Calculated properties

- amorphous InGaZnO₄ cooled from the melt at 270 K/ps, O atom (bonded to 1 In, 1 Ga and 1 Zn; 3.63 Å from the defect) at an O vacancy holding one H (charge -1; as H on metal; the missing O was bonded to 2 In, 1 Ga and 1 Zn; nearest metals Zn at 1.8 Å, In at 1.8 Å, Ga at 1.9 Å, In at 2.7 Å and Ga at 3.3 Å): DFT (r2SCAN) (remark: such values missed their lab check; a learned potential made the glass; it may ionize in a larger cell; metals trap two of the electrons, and in HSE06 such forms are almost never as stable as charge +1; includes a lasting rearrangement of the glass) ¹⁷O quadrupole coupling C_Q (eQV_zz/h) 4.57 MHz, EFG asymmetry parameter η 0.16